Calculated properties

## otherwise H-terminated 4H-SiC(000-1), reaction H(g) + F* → HF(g) (abstraction by a radical) at a surface C atom, an adjacent carbon terminated by hydrogen, lateral cell area 0.98 nm²
HSE06-D3(BJ)//r²SCAN+rVV10 results
remark: not checked against measurements
ΔE_ads of the pre-reaction complex (negative when bound): -0.03 eV
E(separated products) − E(separated reactants): -1.62 eV
reaction energy from isolated reactants to adsorbed products (before desorption): -2.04 eV
energy change on desorption of the product molecule (adsorbed → gas): 0.41 eV

## the gas-phase abstraction Zn(C2H5)2 + H → Zn(C2H4)(C2H5) + H2
ωB97X-D3(BJ) results
Hirshfeld partial charge on the Zn atom of the first product: 0.46 e
H–H bond distance (new bond, second product): 0.76 Å
Mayer BO (new H-H bond, product 2): 1.00

## a-In–Ga–Zn–O with cation ratio In:Ga:Zn = 2:1:1, In atom (bonded to 6 O; 3.88 Å from the defect) at interstitial H (charge -1; as a hydroxyl; nearest metals Zn at 2.5 Å, Zn at 2.6 Å, Ga at 2.7 Å, In at 2.8 Å and Ga at 3.0 Å)
r2SCAN meta-GGA results
remark: such values missed their lab check, which had only other elements; a learned potential made the glass; the structure isn't a minimum in HSE06; metals trap two of the electrons, and in HSE06 such forms are almost never as stable as charge +1; includes a lasting rearrangement of the glass
¹¹⁵In C_Q: -318 MHz
EFG asymmetry parameter η: 0.44

## α-cristobalite SiO2(101) at a single-silanol coverage of 4.9 groups/nm², etch step (*O)2(*S)SiF + HF(g) + H2O(g) → (*O)2SiF2 + *SH + H2O(g) (HF breaking the Si-S back bond, with H2O as the proton's relay; S in place of one of the site's O neighbours), simulation cell of 1.63 nm²
transition-state theory on HSE06-D3(BJ)//r²SCAN+rVV10 with a ωB97M-V cluster correction results
remark: r2SCAN+rVV10 missed its lab check on barriers; the products lie above the transition state
log₁₀[k(25 °C)/s⁻¹] for reaction from the adsorbed complex: -5.8
log₁₀[k(250 °C)/s⁻¹] for reaction from the adsorbed complex: 1.8
log₁₀[k(600 °C)/s⁻¹] for reaction from the adsorbed complex: 5.9

## amorphous SiOC (9 at.% C, no H, modeled as Si42C10O64), reaction Si-C + H2O → Si-OH + H-C of one molecule with one Si-C bond, at one 1.98 Å bond picked for a low product, with the attacked Si bonded to 3 O and 1 C, and the leaving C to 4 Si at angles of 108°, 108° and 120° to the bond
r²SCAN+rVV10 results
remark: this method missed its lab check on reaction energies; the glass is a bond-switching model
Gibbs energy of reaction Δ_rG (25 °C, all partial pressures 1 bar): -1.51 eV
Gibbs energy of reaction Δ_rG (400 °C, all partial pressures 1 bar): -0.85 eV
Gibbs energy of reaction Δ_rG (900 °C, all partial pressures 1 bar): -0.01 eV

## electron-induced heterolytic cleavage of an isolated InO2 molecule into O⁻ and the ion–neutral complex InO⁺
CCSD(T)//ωB97X-D3(BJ) results
remark: not checked against measurements
reaction threshold energy from thermochemistry at 0 K: 9.89 eV

## a-In–Ga–Zn–O with cation ratio In:Ga:Zn = 1:3:6, O atom (neighbours Ga at 1.94 Å (which has 5 O), Zn at 1.95 Å (3 O), Zn at 2.05 Å (5 O), In at 2.23 Å (6 O); 3.09 Å from the defect) at an O vacancy (charge +1; the missing O was bonded to 1 Ga and 3 Zn; nearest metals Zn at 1.8 Å, Zn at 2.1 Å, Zn at 2.3 Å, Ga at 2.7 Å and Zn at 2.9 Å)
r2SCAN meta-GGA results
remark: a learned potential made the glass; this form is never the stable one in HSE06
site-projected s spin magnetisation (PAW sphere): 0.004 electrons
α minus β p-electron population in the atom's PAW sphere: 0.044 electrons

## tetragonal (P42/nmc) ZrO2 doped with Ge on 3.12% of the cation sites, plus uncompensated vacancies on 3.12% of the O sites, σ = 0, single SQS configuration, Zr31GeO62
DFT (PBEsol) results
remark: not checked against measurements
calculated bandgap energy (counting any defect levels): 1.26 eV